Computed values

When S6SnTaTi (space group P3m1) is calculated with r2SCAN+D3(BJ), the lowest zone-center optical phonon frequency (negative if imaginary) is 23.04 1/cm. When NaRbSe (space group P4/nmm) is calculated with DFT-PBEsol, the lowest zone-center optical phonon frequency (negative if imaginary) is 60.38 1/cm, the orientationally averaged electronic relative permittivity εr,∞ is 4.014, the orientationally averaged refractive index in the long-wavelength limit is 2.003 and the double refraction (ne − no) is -0.007. We ran DFT-PBEsol on CsRbLi2Se2 (space group P4mm) and found that its lowest zone-center optical phonon frequency (negative if imaginary) is 60.80 1/cm, its orientationally averaged electronic relative permittivity εr,∞ is 4.397, its orientation-averaged phonon thermal conductivity at 300 K is 1.206 W/m-K, its basal-plane (⊥ c) lattice thermal conductivity at T = 300 K is 1.501 W/m-K, its lattice contribution to the c-axis thermal conductivity at 300 K is 0.618 W/m-K and its isotopically pure lattice thermal conductivity κ_pure at 300 K, averaged over x, y and z is 1.221 W/m-K. We ran DFT-PBEsol on MoSnW (space group I4/mmm) (pressure: 1.5 GPa) and found that its lowest zone-center optical phonon frequency (negative if imaginary) is 63.24 1/cm.